compound; case; method; remark; d(Ir–C) at the transition state for the bond being cleaved [Å]; dTS(O-H), forming bond [Å]; TS imaginary mode frequency with a frozen slab (absolute value) [cm⁻¹]; net adsorbate charge at the transition state from Bader analysis [e]; ZPE difference between transition state and initial state [eV]
reaction Ir(hfac)* + H* → Ir* + Hhfac* on Ir(211); Hhfac: hexafluoroacetylacetone (enol), hfac: hexafluoroacetylacetonate; rev-vdW-DF2; "the saddle is only one stage's, and another may be higher; DFT didn't follow the whole path"; 3.11; 0.98; 28; -0.63; 0.11